DFT results

pristine Mo(110) after an uptake of 4.8 N atoms nm⁻², recoil ejection of N from the surface, T = 0 K, cell area A = 0.84 nm², outward recoil ⊥ surface, outermost N bound to 3 substrate Mo atoms / r²SCAN molecular dynamics (remark: this method missed its lab check on differences between elements' cohesive energies; from the kinematics of one elastic head-on hit from behind, so not a sputtering threshold) / He ion energy required to give the threshold recoil in a head-on elastic collision: 10.7 eV / Ne ion energy required to give the threshold recoil in a head-on elastic collision: 7.66 eV / Ar ion energy required to give the threshold recoil in a head-on elastic collision: 9.64 eV / Kr ion energy required to give the threshold recoil in a head-on elastic collision: 15.1 eV / Xe ion energy required to give the threshold recoil in a head-on elastic collision: 21.3 eV / threshold electron energy for knock-on ejection: 45.3 keV
pristine W(110) after an uptake of 4.7 Cl atoms nm⁻², recoil ejection of W from the surface, kick along the outward normal to W, 10 W-W and 2 W-Cl bonds to the surface, 1.83 Å below the highest atom, 0.85 nm² cell at 0 K / r²SCAN molecular dynamics (remark: this method missed its lab check on differences between elements' cohesive energies; the free atom's calculated spin isn't the real one's; it probably has to squeeze past another atom; from the kinematics of one elastic head-on hit from behind, so not a sputtering threshold) / He ion energy required to give the threshold recoil in a head-on elastic collision: 155 eV / Ne ion energy required to give the threshold recoil in a head-on elastic collision: 36.4 eV / Ar ion energy required to give the threshold recoil in a head-on elastic collision: 22.1 eV / Kr ion energy required to give the threshold recoil in a head-on elastic collision: 15.1 eV / Xe ion energy required to give the threshold recoil in a head-on elastic collision: 13.3 eV / threshold electron energy for knock-on ejection: 660 keV